Computed values

B6Sb5P [P31m] was studied in DFT-r2SCAN (remark: doubtful), where its static dielectric constant equals 11.1.